crystal	space group	system	theory	remark	mean electron effective mass [m_e]
AgCdAlTe₃	Cm	-	MS0	-	0.11
hexagonal MoTe₂	-	+1.5% equibiaxial strain in (112̄0), other strain components zero	HISS	doubtful	0.51